Computed values

MgBe3Se4 (P-4m2) by HSE06 -> calculated direct gap E_g^dir 3.49 eV, calculated band gap including spin-orbit coupling 3.36 eV, crystal density 3.97 g/cm^3, energy relative to competing phases 54 meV per atom
CrNaO6Se2 (P3, no. 143) by r2SCAN+U -> V/N 13.9 Å3/atom
Hf2Nb2In (P4/nmm) by GGA-PBEsol -> crystal density 11.05 g/cm^3, electronic DOS g(E_F) 0.86 per eV per atom
NaO2 (C2/c) by HSE06+D3 -> calculated direct gap E_g^dir 2.53 eV, crystal density 2.37 g/cm^3, energy relative to competing phases 11 meV per atom; vs experiment: NaO2 (Fm-3m): density 2.2 g/cm³
InSb2Se (C2/m, no. 12) by r²SCAN -> current spin polarisation (positive for majority spin) 0.00 %, smallest principal value of the plasma frequency tensor 1.60 eV, maximum plasma frequency (r2SCAN) 3.22 eV, ρ_0λ 50.2 10⁻¹⁶ Ω m², ρλ along the best axis 30.1 10⁻¹⁶ Ω m², ρλ along the worst axis 98.1 10⁻¹⁶ Ω m²
O7Te2Y2 (P42/ncm, no. 138) by r²SCAN -> crystal density 5.78 g/cm^3, energy relative to competing phases 11 meV per atom, cohesive energy per atom 5.40 eV/atom
As2Pb2Sn (R-3m, no. 166) by vdW-DF3-opt2 -> formation enthalpy -0.03 eV/atom
As2Ge3HgSi4 (C2, no. 5) by self-consistent phonons (a learned potential corrected by r2SCAN+rVV10, on DFT's structure as the potential relaxed it when warm) -> dynamical stabilization temperature (SCPH, r2SCAN-corrected potential) 0.0 K, anharmonicity score at 300 K for classical nuclei from SCPH with an r²SCAN-corrected ML potential 0.17, static ω of the softest cell-doubling phonon (T = 300 K, SCPH, r²SCAN-corrected ML potential) 41 cm-1, static SCPH frequency of the lowest zone-center optical mode at 300 K using an r2SCAN-corrected MLIP 59 cm-1, static frequency of the softest zone-centre optic mode, when that mode is polar, from SCPH at 300 K using an r²SCAN-corrected interatomic potential 59 cm-1, minimum static SCPH frequency in the supercell at 300 K with a machine-learned potential corrected to r2SCAN 38 cm-1
Cu3O2Rb (C2/m, no. 12) by HSE06 -> V/N 20.6 Å3/atom
Al2C2Dy (P-3m1, no. 164) by r²SCAN -> crystal density 6.27 g/cm^3, energy relative to competing phases 30 meV per atom, electronic DOS g(E_F) 0.18 per eV per atom
SrZn4Ge (P-6m2) by r²SCAN -> square root of the Fermi-surface average of v_F² 8.83 10⁵ m/s, plasma energy along the a direction 4.99 eV, ħω_p,b 4.99 eV, ħω_p,c 6.13 eV
Ba3H4KO8Ti4 (P4/mmm, no. 123) by SCAN -> largest local moment 0.49 μB, volume magnetization μ_0M 0.00 T, magnitude of the spin polarisation of the Fermi-level density of states 0.00 %, energy advantage of parallel spin alignment over the best alternative arrangement -16 meV per magnetic atom
O18Rh11V (P-3, no. 147) by r2SCAN+U -> total magnetic moment per atom 0.00 Bohr magnetons per atom
CuGe2P3 (Cc, no. 9) by r2SCAN+rVV10 -> crystal density 4.41 g/cm^3, energy relative to competing phases -36 meV per atom, cohesive energy per atom 3.95 eV/atom; vs experiment: CuGe2P3 (phase not stated): density 4.318 g/cm³
Be12BC5 (P4/nmm) by r²SCAN -> V/N 6.9 Å3/atom
BaCu6O4 (P21/c, no. 14) by r2SCAN+U -> total magnetic moment per atom 0.00 Bohr magnetons per atom